DFT results

Ti-Li-Cu compound Ti4LiCu (Cmmm), on the lattice of Zr4LiCu by r²SCAN → average nearest-neighbor distance ⟨dNN⟩ 2.930 Å, avg. 1NN shell distance (Ti site) 3.078 Å